r²SCAN predicts that Ni substituting for Pd in ZrPdAl5 [P4/mmm] (1 in 4) has a substitutional energy of 0.30 eV.